formula	theory	remark	n-type SBH [eV]	p-type SBH [eV]
P-6m2 WN (10-10) on top of P212121 GeF2 (011)	r2SCAN+rVV10 with HSE06 band edges	this method failed a lab check: a barrier's change between two metals on one substrate	3.18	1.96